Simulation summary

orthorhombic CaZr2Ir2 (Fmmm, orthorhombic); MS2; D(E) averaged from about 0.4 eV below to about 0.4 eV above E_F: 0.645 states/eV per atom
tetragonal Ni3CuAl2 (P4/mmm, tetragonal); DFT-r2SCAN; D(E) averaged from about 0.4 eV below to about 0.4 eV above E_F: 0.467 states/eV per atom; G_VRH: 52.16 GPa; E_Hill: 142.8 GPa; c11: 191.0 GPa; c12: 178.4 GPa; c13: 173.7 GPa
Y4Pd3Cu (Pmm2), Sc substituting for Y (next to 7 Pd), 1 in 16; BEEF-vdW; D(E) averaged from about 0.4 eV below to about 0.4 eV above E_F: 0.713 states/eV per atom
tetragonal Nb2Pd9Bi (P4/mmm, tetragonal); vdW-DF3-opt2; D(E) averaged from about 0.4 eV below to about 0.4 eV above E_F: 0.739 states/eV per atom
tetragonal La2Mn3RhP4 (P-4m2, tetragonal); OFR2; D(E) averaged from about 0.4 eV below to about 0.4 eV above E_F: 0.804 states/eV per atom
tetragonal MnAu5In (P4/mmm, tetragonal); SOGGA; D(E) averaged from about 0.4 eV below to about 0.4 eV above E_F: 0.457 states/eV per atom; spin polarization near the Fermi level: -24.69 %; max. atomic spin moment m_s: 4.085 μ_B
B2 NiAl (Pm-3m), Cd substituting for Ni, 1 in 16; BEEF-vdW; D(E) averaged from about 0.4 eV below to about 0.4 eV above E_F: 0.416 states/eV per atom
PtPd3Te8 (P-3m1), In substituting for Pd (site 2 of 2), 1 in 9; vdW-DF2; D(E) averaged from about 0.4 eV below to about 0.4 eV above E_F: 0.454 states/eV per atom